Si(100)-(2×1), with one H on each dimer atom, etch step (*Si)2(*SiH)SiF + HF(g) → (*Si)(*SiH)SiF2 + *SiH (HF breaking the Si-Si back bond), 1.18 nm² cell by rev-vdW-DF2//r2SCAN+rVV10 (remark: r2SCAN+rVV10 missed its lab check on barriers) => activation barrier relative to the adsorbed state 1.51 eV, TS energy relative to separated reactants 1.17 eV, reverse barrier 1.90 eV
α-cristobalite SiO2(101) with 4.9 single silanols per nm², reaction O-SiMe3* + ZrCp(NMe2)3 → O-Zr(C5H5)(NMe2)2* + SiMe3(NMe2) (inhibitor's displacement; following O-H* + SiMe3(NMe2) → O-SiMe3* + HNMe2; the grafted Si is bonded to one O of the surface), 1.63 nm² cell by HSE06-D3(BJ)//r2SCAN+rVV10 (remark: not checked against measurements; a lower path may exist) => activation barrier relative to the adsorbed state 2.30 eV, transition state energy with respect to the isolated reactants 1.08 eV, reverse reaction barrier relative to the adsorbed product state 0.76 eV